At the r²SCAN level, SiP2 [Pnnm] shows a root-mean-square Fermi velocity of 8.14 10⁵ m/s, a plasma frequency along a of 3.80 eV, a plasma frequency along b of 2.63 eV and a plasma frequency along c of 4.28 eV.